{"formula": "In2GaAsSb2", "sg": "P3m1", "case": "biaxially strained by -0.75% in the (0001) plane", "xc": "SG4", "remark": "without LO-TO splitting", "highest phonon wavenumber at q = 0 (without LO–TO splitting) [cm-1]": 216}
{"formula": "Cu3Au-type PtCu3", "xc": "SevenNet-0 (machine-learned potential)", "remark": "without LO-TO splitting", "highest phonon wavenumber at q = 0 (without LO–TO splitting) [cm-1]": 215}
{"formula": "NaMgAsO4", "sg": "I-4", "case": "at 20 gigapascals", "xc": "DFT (r2SCAN)", "remark": "without LO-TO splitting", "highest phonon wavenumber at q = 0 (without LO–TO splitting) [cm-1]": 901}
{"formula": "ZnAs", "sg": "Pbca", "case": "-2.4% uniaxial strain along [010]", "xc": "DFT (PBEsol)", "remark": "without LO-TO splitting", "highest phonon wavenumber at q = 0 (without LO–TO splitting) [cm-1]": 255}
{"formula": "ordered Zr0.5Ti0.5N", "sg": "P-6m2", "xc": "DFT (PBEsol)", "remark": "without LO-TO splitting", "highest phonon wavenumber at q = 0 (without LO–TO splitting) [cm-1]": 679}
{"formula": "In2SnTe5", "sg": "P1", "xc": "DFT (PBEsol)", "remark": "without LO-TO splitting", "highest phonon wavenumber at q = 0 (without LO–TO splitting) [cm-1]": 179}
{"formula": "ordered In0.4Al0.6P0.8As0.2", "sg": "R3m", "xc": "GFN1-xTB (tight binding)", "remark": "without LO-TO splitting", "highest phonon wavenumber at q = 0 (without LO–TO splitting) [cm-1]": 397}
{"formula": "Ru2CuAl", "sg": "P4mm", "xc": "DFT (PBEsol)", "remark": "without LO-TO splitting", "highest phonon wavenumber at q = 0 (without LO–TO splitting) [cm-1]": 329}
{"formula": "HgMg3Se3Te", "sg": "P3m1", "case": "+2.4% biaxial strain in the (11-20) plane", "xc": "PET-OMat-S+D3(BJ) (machine-learned potential)", "remark": "without LO-TO splitting", "highest phonon wavenumber at q = 0 (without LO–TO splitting) [cm-1]": 288}
{"formula": "CdSiP2", "sg": "I-42d", "case": "uniaxially strained by +1% along [100]", "xc": "DFT (r2SCAN)", "remark": "without LO-TO splitting", "highest phonon wavenumber at q = 0 (without LO–TO splitting) [cm-1]": 477}
{"formula": "half-Heusler CuMgBi", "sg": "F-43m", "xc": "DFT (PBEsol)", "remark": "without LO-TO splitting", "highest phonon wavenumber at q = 0 (without LO–TO splitting) [cm-1]": 195}
{"formula": "ordered AgIn0.5Ga0.5Se0.5Te1.5", "sg": "P1", "case": "at 6 gigapascals", "xc": "DFT (PBEsol)", "remark": "doubtful: this method may have relaxed the cell to another structure than the given one; without LO-TO splitting", "highest phonon wavenumber at q = 0 (without LO–TO splitting) [cm-1]": 260}